First-principles data

With HSE06 on r2SCAN geometries, we obtain for a Ga atom (neighbours O at 1.81, 1.89 and 1.92 Å; H at 1.54 Å; nearest metal Ga at 2.93 Å; 1.54 Å from the defect) at an O vacancy with two H 3.5 and 4.1 Å away (charge 0; as two H on metals; the missing O was bonded to 1 In and 2 Ga; the metals nearest to the vacant site are Ga at 2.0 Å, In at 2.0 Å, Ga at 2.3 Å, In at 3.0 Å and In at 3.5 Å) in amorphous In-Ga oxide (In:Ga = 1:2) (remark: such values missed their lab check; a learned potential made the glass) a ⁷¹Ga NMR quadrupolar coupling parameter C_Q of -23.2 MHz and a quadrupolar asymmetry of 0.81.
Calculations on a nickel atom occupying a titanium lattice site in rutile (O2Ti) (charge +1, spin 1/2, about C1 symmetry, nucleus: Ti with 6 O at 1.80 to 2.19 Å, 2.19 Å from the atom with the most spin) with PBEsol on HSE06 geometries (remark: hardly checked against measurements for such a metal; this charge is never the stable one; the ground state is unsure) yield an isotropic HFCC of titanium-47 of 1.60 MHz and an axial component of the ⁴⁷Ti hyperfine tensor, (A∥ − a_iso)/2 of 0.10 MHz.
With r²SCAN, we obtain for Ta at the Σ9 symmetric tilt GB in fcc Ir with boundary plane (114) and tilt axis [1-10] (solute coverage 0.8 atoms/nm²) (remark: this method missed its lab check; a lower structure may exist) a most negative segregation energy among the sites, from the most stable site in bulk Ir (negative = attractive) of -0.58 eV.
With PBEsol on rescaled r2SCAN geometries, we obtain for (0001) cleavage through a layer of substitutional Zn on Ru sites in Ru (space group P6_3/mmc) (Zn areal density 3.95 nm⁻², i.e. 1 per 4 in-plane primitive cells, uncharged cell, interlayer spacing 2.13 Å at the cut) (remark: the same calculation in r2SCAN missed its lab check; may be of another magnetic state) a change in relaxed ideal work of fracture per Zn atom (energy at the new surface minus that in the bulk, negative if embrittling) of -1.35 eV and a relative change in relaxed W_sep vs. the pure crystal of -14.1 %.
With r2SCAN+rVV10, we obtain for Sc-V co-doped m-HfO2 (P21/c), 9.38 cat% Sc and 9.38 cat% V (0 GPa, Hf26Sc3V3O64 quasirandom supercell, single configuration) a mean Bader charge on Sc atoms of 2.11 e, a mean Bader charge on Hf atoms of 2.72 e, a mean Bader charge on V atoms of 2.37 e and a mean Bader charge on O atoms of -1.31 e.
With rev-vdW-DF2, we obtain for the band of the symmetric N-H stretch of NH2 bonded to Hf (the lower in wavenumber of 2 such; one mode per cell) at the reacting site after the step N-H* + N-Hf(NH2)3* → (N)2Hf(NH2)2* + NH3 (earlier: HfCl4 binds at N-H and loses Cl as HCl, then NH3 replaces the grafted group's Cl with NH2, releasing HCl (three times)) on (0001) face of beta-Si3N4 carrying 6.0 NH2 sites and 6.0 NH sites per nm² (cell covering 1.5 square nanometres) (remark: such values missed their lab check in r2SCAN+rVV10; the product may have lower forms) a ν̃_harm of 3350 1/cm.
Calculations on a surface In atom (bonded to 3 As, and to C of the adsorbate; 0.1 Å below the adsorbate-free surface's top heavy atom) beside the adsorbed product of the step ZnEt2 → ZnEt* + Et* on bare InAs(110) (coverage 0.64 per nm²) with r2SCAN ΔSCF on r2SCAN+rVV10 geometries (remark: its lab check passed, but had no case like this; its calibration, in a metal, may not carry over; the product may have lower forms) yield an In 3d5/2 binding energy (referenced to the vacuum level of the adsorbate-free surface, calibrated to one measured line) of 448.76 eV.
With r²SCAN, we obtain for a regular Si-O bond near the interface of amorphous SiO2 on β-Ga2O3(-201) (1.7 Å into the amorphous SiO2 from interface 1, total charge 0, reaction: Si-O + H2O → Si-OH + H-O) (remark: one path at one site in one model; the bonds that change differ from those named; not checked against measurements) an activation barrier in the forward direction of 0.07 eV, an ETS − EFS of 1.11 eV and an energy change of the reaction (products minus reactants) of -1.04 eV.
Calculations on the recoil ejection of SiF from the surface of SiO2(101) (α-cristobalite) with 4.9 single silanols/nm², post-modified with 0.6 HF/nm² (27.94 eV of recoil energy imparted along the outward normal to the entire SiF moiety, attached via 3 Si–O bonds with its Si lying 3.13 Å beneath the topmost atom, 1.63 nm² simulation cell, 0 K, single run) with r2SCAN molecular dynamics yield a Δz of SiF at 52.11 fs of 3.52 angstrom, a Δz of SiF at 64.11 fs of 4.01 angstrom, a Δz of SiF at 79.04 fs of 4.53 angstrom, a Δz of SiF at 93.93 fs of 5.00 angstrom and a Δz of SiF at 111.93 fs of 5.52 angstrom.
With RPBE//rev-vdW-DF2, we obtain for the elementary step CH2C(CH2)N* + * → CH2CN* + CH2* on Al-terminated NiAl(100) an activation energy (Ea) relative to the adsorbed reactant state of 2.45 eV.
Calculations on a shorted capacitor of polar (Pca21) Hf0.5Zr0.5O2 (001) on Ti-ended TiN(111) and under Nb-ended NbN(111) (8 cation planes thick, ordered alloy, rock-salt TiN and rock-salt NbN strained to fit the film, abrupt single-domain model, polarization counted from cubic fluorite, polarized away from the top interface, at the interface that the polarization points toward) with r2SCAN+rVV10 (remark: not checked against measurements; an electrode reconstructed; the film became distorted at an interface; the film reconstructed here) yield an interplanar distance from the film's interfacial cation layer to the nearest electrode plane of 2.63 angstrom, a buckling of the first electrode layer of 0.19 angstrom, an areal Bader charge density of the nearer half of the electrode of 5.81 e/nm², a mean Bader charge on the outermost oxygen atoms of the film of -1.41 e and a maximum vertical offset Δz of the film's O from its outermost cations (positive toward the electrode) of 1.55 angstrom.
Calculations on an excess boron atom in a-Ti35Al15N50 (in one cell, at the most stable site, with nearby atoms N 1.44, N 1.46, N 1.53, Ti 2.39, Al 2.41 Å away) with r²SCAN (remark: a most stable site has a host atom moved to another place, and a lower one may have been missed; a learned potential made the glass) yield a B net atomic charge (Bader partitioning) of 2.19 e, a partial atomic volume Ω_B (rough estimate) of -5.2 Å3 and a displacement of the most displaced host atom (Al) of 3.58 angstrom.